Calculated properties

niobium subcarbide [No. 164], +1% biaxial strain parallel to (0001), zero out-of-plane strain / PBE / minimum optical phonon frequency ω_min at the Γ point (imaginary modes negative): 142.8 cm⁻¹